DFT results

Crystal & Symmetry & System & Functional & Remark & Result & observed \\
\hline
HgPbF6 & P4/mmm, tetragonal & - & PBE+D3(BJ) & - & D(E) averaged from about 0.2 eV below to about 0.2 eV above E_F 0.134 states/eV per atom & - \\
WMn & Pm-3m, cubic & - & DFT-PBE & not the ground state & D(E) averaged from about 0.2 eV below to about 0.2 eV above E_F 1.499 states/eV per atom; Fermi velocity averaged over the Fermi surface 2.896 10⁵ m/s; spin polarization P close to the Fermi level 53.57 %; highest spin magnetic moment among all atomic sites 0.580 Bohr magnetons & - \\
iron & Im-3m, cubic & - & WC & - & D(E) averaged from about 0.2 eV below to about 0.2 eV above E_F 0.934 states/eV per atom; Fermi velocity averaged over the Fermi surface 4.408 10⁵ m/s; spin polarization P close to the Fermi level 38.62 %; highest spin magnetic moment among all atomic sites 2.050 Bohr magnetons & ordered moment = 2.2 μB (for Fe, polarized neutron diffraction) \\
alpha-tin & - & - & DFT-PBEsol & - & D(E) averaged from about 0.2 eV below to about 0.2 eV above E_F 0.095 states/eV per atom & - \\
hcp Ru & P63/mmc & - & DFT-PBEsol & - & D(E) averaged from about 0.2 eV below to about 0.2 eV above E_F 0.766 states/eV per atom; Fermi velocity averaged over the Fermi surface 6.999 10⁵ m/s & - \\
CaMg2Al2 & Cm & on the lattice of BaMg2Al2 & DFT-PBE & - & D(E) averaged from about 0.2 eV below to about 0.2 eV above E_F 0.448 states/eV per atom & - \\
fcc iridium & Fm-3m, cubic & - & DFT-r2SCAN & - & D(E) averaged from about 0.2 eV below to about 0.2 eV above E_F 0.882 states/eV per atom; Fermi velocity averaged over the Fermi surface 8.176 10⁵ m/s & - \\
HfTiMo2 & P2/m & at 1.5 GPa & DFT-PBE & - & D(E) averaged from about 0.2 eV below to about 0.2 eV above E_F 1.108 states/eV per atom & - \\
TiVN2 & Pmm2, orthorhombic & - & DFT (LDA) & - & D(E) averaged from about 0.2 eV below to about 0.2 eV above E_F 0.753 states/eV per atom; Fermi velocity averaged over the Fermi surface 2.239 10⁵ m/s & - \\
Hf2ZrCN2 & Imm2, orthorhombic & - & DFT-PBE & - & D(E) averaged from about 0.2 eV below to about 0.2 eV above E_F 0.268 states/eV per atom & - \\
Sn4C3Ge & P3m1 & -1% uniaxial strain along [1-100] & DFT (LDA) & - & D(E) averaged from about 0.2 eV below to about 0.2 eV above E_F 0.238 states/eV per atom & - \\
SrSnTi2Se6 & P4/mmm, tetragonal & P = 3 GPa & DFT-PBEsol & doubtful & D(E) averaged from about 0.2 eV below to about 0.2 eV above E_F 0.371 states/eV per atom & - \\
RuNi2AgAl4 & P4/mmm, tetragonal & - & DFT-PBE & - & D(E) averaged from about 0.2 eV below to about 0.2 eV above E_F 0.466 states/eV per atom & - \\
SiNiGe & P63/mmc & - & DFT-PBEsol & - & D(E) averaged from about 0.2 eV below to about 0.2 eV above E_F 0.502 states/eV per atom & - \\
Pd2InSn & P4/mmm, tetragonal & - & WC & doubtful & D(E) averaged from about 0.2 eV below to about 0.2 eV above E_F 0.323 states/eV per atom & - \\
TiMoN2 & P-3m1, trigonal & (0001) plane strained biaxially by +1.5% & DFT-PBE & doubtful & D(E) averaged from about 0.2 eV below to about 0.2 eV above E_F 0.333 states/eV per atom & - \\
germanium & - & sheet & PBE+D3(BJ) & - & D(E) averaged from about 0.2 eV below to about 0.2 eV above E_F 0.132 states/eV per atom & - \\
hexagonal Ni2In & - & P = 2.5 GPa & DFT-PBE & doubtful & D(E) averaged from about 0.2 eV below to about 0.2 eV above E_F 0.643 states/eV per atom & - \\
TiPd5 & F-43m, cubic & - & rSCAN & - & D(E) averaged from about 0.2 eV below to about 0.2 eV above E_F 0.742 states/eV per atom & - \\
Si2CGe & R3m, rhombohedral & - & DFT-r2SCAN & - & D(E) averaged from about 0.2 eV below to about 0.2 eV above E_F 0.065 states/eV per atom & - \\
Pt2Al3 & P-3m1, trigonal & (0001) plane strained biaxially by -2.4% & optB86b-vdW & - & D(E) averaged from about 0.2 eV below to about 0.2 eV above E_F 0.171 states/eV per atom; energy relative to the unstrained structure 16.09 meV/atom; avg. in-plane stress (+ = tension) -6.974 GPa & - \\
mitrofanovite Pt3Te4 & - & (0001) plane strained biaxially by +0.8% & DFT (LDA) & - & D(E) averaged from about 0.2 eV below to about 0.2 eV above E_F 0.336 states/eV per atom; energy relative to the unstrained structure 1.432 meV/atom; avg. in-plane stress (+ = tension) 1.286 GPa & - \\
Lu6AuCd & Pm-3, cubic & P = 6 GPa & RPBE & - & D(E) averaged from about 0.2 eV below to about 0.2 eV above E_F 1.061 states/eV per atom & - \\
ordered Si0.5Sn0.5 & P3m1, trigonal & - & LAK & - & D(E) averaged from about 0.2 eV below to about 0.2 eV above E_F 0.130 states/eV per atom & - \\
MgCuSn & F-43m & - & PW91 & - & D(E) averaged from about 0.2 eV below to about 0.2 eV above E_F 0.352 states/eV per atom; Fermi velocity averaged over the Fermi surface 9.725 10⁵ m/s & - \\
Li2CuAs & Fm-3m, cubic & - & vdW-DF-cx & - & D(E) averaged from about 0.2 eV below to about 0.2 eV above E_F 0.296 states/eV per atom; Fermi velocity averaged over the Fermi surface 5.645 10⁵ m/s & - \\
ZrSi3C2Ge2 & Pm, monoclinic & - & DFT-PBEsol & - & D(E) averaged from about 0.2 eV below to about 0.2 eV above E_F 0.173 states/eV per atom & - \\
WNbO4 & Cmmm, orthorhombic & (001) plane strained biaxially by +3% & DFT-PBEsol & - & D(E) averaged from about 0.2 eV below to about 0.2 eV above E_F 0.482 states/eV per atom; energy relative to the unstrained structure 34.34 meV/atom; avg. in-plane stress (+ = tension) 15.71 GPa & - \\
Ga2PSb & P3m1 & at 3 GPa & DFT (LDA) & - & D(E) averaged from about 0.2 eV below to about 0.2 eV above E_F 0.060 states/eV per atom & - \\
ZrHfN & Pmn21 & on the lattice of ZrTiN & DFT-PBE & - & D(E) averaged from about 0.2 eV below to about 0.2 eV above E_F 0.459 states/eV per atom & - \\
ordered Zr0.5Ti0.5CrN2 & P2/m, monoclinic & - & WC & - & D(E) averaged from about 0.2 eV below to about 0.2 eV above E_F 0.245 states/eV per atom; spin polarization P close to the Fermi level -67.74 %; highest spin magnetic moment among all atomic sites 2.306 Bohr magnetons & - \\
bcc tungsten & - & - & DFT-r2SCAN & - & D(E) averaged from about 0.2 eV below to about 0.2 eV above E_F 0.391 states/eV per atom; Fermi velocity averaged over the Fermi surface 8.580 10⁵ m/s; VRH shear modulus G 160.1 GPa; Hill Young's modulus E_H 411.8 GPa; C11 551.3 GPa; C12 205.1 GPa & shear modulus = 152 GPa (single crystal, same in all directions), Young's modulus = 407 GPa (bcc, 293 K), C11 = 513 GPa (single crystal), C12 = 201 GPa (single crystal) \\